Simulation summary

Crystal, Symmetry, Case, Method, Remark, Result
(110)-oriented Tl2RuCl2Br4 surface, No. 12, 11.3 Å film, DFT (PBEsol), -, N(E) within ~0.2 eV of EF 0.585 states/eV per atom; spin polarisation in the vicinity of the Fermi level -90.04 %; largest atomic spin magnetic moment 1.192 Bohr magnetons
ZrTe2, No. 186, "two-dimensional structure, 1 layer", HSE06+D3(BJ), -, N(E) within ~0.2 eV of EF 0.162 states/eV per atom
(110)-oriented AgInSn surface, No. 216, 11.7 Å film, WC, -, N(E) within ~0.2 eV of EF 0.492 states/eV per atom
(101)-oriented Mg5Y surface, No. 123, 6.7 Å film, hybrid DFT (HSE06), doubtful, N(E) within ~0.2 eV of EF 0.757 states/eV per atom